Calculated properties

With HSE06-D3(BJ)//r2SCAN+rVV10, we obtain for the etch step (*O)3Si(OH) + HF(g) + NH3(g) → (*O)2SiF(OH) + *OH + NH3(g) (HF breaking the Si-O back bond, with NH3 as the proton's relay) on α-quartz SiO2(10-10) with 7.6 vicinal silanols per nm² (1.31 nm² cell) (remark: not checked against measurements) an energy of co-adsorption of both molecules prior to reaction (exothermic negative) of -1.32 eV, an energy of reaction for infinitely separated reactants and products of 0.48 eV, a ΔE$_{rxn}$ (separated reactants → separated products, best site found) of -0.31 eV and a ΔE$_{rxn}$ from isolated reactants to adsorbed products (before desorption) of 0.01 eV.
Calculations on the etch step (*Si)3SiH + HF(g) + HF(g) → (*Si)3SiF + HF(g) + H2(g) (HF replacing H, with a second HF as the proton's relay) on Si(111) with one H on each top Si atom (1.15 nm² cell) with RPBE//r2SCAN+rVV10 (remark: not checked against measurements) yield an E$_{ads}$ of both molecules together before reaction (negative if bound) of -0.12 eV, a reaction energy at infinite separation of both reactants and products of -0.85 eV, an energy of reaction from the isolated reactants to the adsorbed products, without desorption of -0.94 eV and a desorption energy of the two gaseous products together of 0.09 eV.